We ran PBEsol on a substitutional boron dopant in diamond-cubic germanium (1 in 32) and found that its substitution energy is 0.83 eV. When In substituting for Al (site 1 of 3) in Al2O3 (space group R-3) (1 in 16) is calculated with PBE (remark: doubtful: it includes the strain energy of another functional's geometry), the substitution energy is 5.05 eV. When a sulfur-on-selenium substitution in stannite-type copper zinc tin selenide (1 in 16) is calculated with LDA (remark: doubtful: it includes the strain energy of another functional's geometry), the substitution energy is -0.53 eV. When a bromine-on-sulfur substitution (site 3 of 5) in ordered CdS<sub>0.625</sub>Se<sub>0.375</sub> (space group No. 156) (1 in 15) is calculated with SevenNet-0+D3(BJ) (machine-learned potential), the substitution energy is -0.28 eV. When a gallium-on-platinum substitution (next to 6 Se) in Pt<sub>3</sub>S<sub>2</sub>Se<sub>4</sub> (space group No. 164) (1 in 12) is calculated with MACE-MPA-0 (machine-learned potential) (remark: doubtful: it includes the strain energy of another functional's geometry), the substitution energy is 0.01 eV. When In substituting for Cd in CdZnSeTe (space group R3m) (1 in 7) is calculated with revPBE (remark: doubtful: it includes the strain energy of another functional's geometry), the substitution energy is 0.80 eV. We ran MACE-MPA-0 (machine-learned potential) on Mg substituting for Zn (site 2 of 2) in Cd4Zn2SSe5 (space group P3m1) (1 in 6) and found that its substitution energy is -1.15 eV. When a titanium-on-lanthanum substitution in lanthanum copper oxyselenide (space group No. 129) (1 in 8) is calculated with SevenNet-l3i5 (machine-learned potential), the substitution energy is 2.46 eV. We ran PBE+D3(BJ) on a bromine-on-sulfur substitution (site 3 of 4) in ZrTiSe<sub>2</sub>S<sub>2</sub> (space group No. 156) (1 in 12) and found that its substitution energy is -0.01 eV. When a magnesium-on-mercury substitution in CdHg<sub>2</sub>Te<sub>3</sub> (space group No. 5) (1 in 8) is calculated with PET-OMat-S (machine-learned potential), the substitution energy is -1.18 eV. When an antimony-on-molybdenum substitution in TaMoO<sub>4</sub> (space group No. 187) (1 in 4) is calculated with rev-vdW-DF2 (remark: doubtful), the substitution energy is 5.46 eV. When a calcium-on-rubidium substitution in rubidium bromide (space group No. 71) (under +3% of biaxial strain in the (110) plane, 1 in 16) is calculated with PBE, the substitution energy is 1.26 eV. We ran SevenNet-l3i5+D3(BJ) (machine-learned potential) on an oxygen-on-nitrogen substitution (next to 4 Ge) in ordered Sn<sub>0.5</sub>Ge<sub>2.5</sub>N<sub>4</sub> (space group No. 166) (1 in 16) and found that its substitution energy is -1.66 eV. We ran PBE on a zinc-on-gallium substitution in InGaO<sub>3</sub> (space group No. 194) (1 in 6) and found that its substitution energy is 2.71 eV. We ran PBE on an antimony-on-tellurium substitution in a sheet of Hf<sub>3</sub>S<sub>5</sub>Te (1 in 4) and found that its substitution energy is 2.07 eV. We ran MS2 on a nitrogen-on-oxygen substitution (next to 4 Sn) in ordered Sn<sub>0.5</sub>Ge<sub>0.5</sub>O (space group No. 129) (1 in 16) (remark: doubtful: it includes the strain energy of another functional's geometry) and found that its substitution energy is 3.93 eV. We ran SCAN on a germanium-on-gallium substitution (site 1 of 3) in ordered Ga<sub>0.6</sub>Al<sub>0.4</sub>As (space group No. 8) (1 in 9) (remark: doubtful: it includes the strain energy of another functional's geometry) and found that its substitution energy is 1.44 eV. We ran revPBE+D3(BJ) on a germanium-on-gallium substitution (next to 1 In and 3 Te) in InGaSeTe (space group No. 156) (1 in 8) (remark: doubtful: it includes the strain energy of another functional's geometry) and found that its substitution energy is 1.06 eV. When an arsenic-on-bismuth substitution in a sheet of LaBiO<sub>2</sub>I<sub>2</sub> (1 in 4) is calculated with PBEsol (remark: doubtful: it includes the strain energy of another functional's geometry), the substitution energy is 1.10 eV. When a germanium-on-silicon substitution in Co<sub>2</sub>HfSi<sub>2</sub> (space group No. 139) (1 in 10) is calculated with PW91 (remark: doubtful: it includes the strain energy of another functional's geometry), the substitution energy is 0.99 eV. We ran PBEsol on an aluminum-on-magnesium substitution in half-Heusler MgCuSn (1 in 8) and found that its substitution energy is 0.26 eV. When a nitrogen-on-carbon substitution (site 3 of 4) in VSi<sub>3</sub>C<sub>4</sub> (space group No. 156) (1 in 16) is calculated with SevenNet-0 (machine-learned potential), the substitution energy is -1.54 eV. We ran PBE+D3 on an arsenic-on-selenium substitution (site 2 of 4) in RbKSe<sub>3</sub> (space group No. 1) (1 in 18) (remark: doubtful: it includes the strain energy of another functional's geometry) and found that its substitution energy is 1.65 eV. We ran LDA on an oxygen-on-nitrogen substitution (site 1 of 3) in ordered Hf<sub>0.4</sub>Ti<sub>0.6</sub>N (space group No. 12) (1 in 15) (remark: doubtful: it includes the strain energy of another functional's geometry) and found that its substitution energy is -1.75 eV.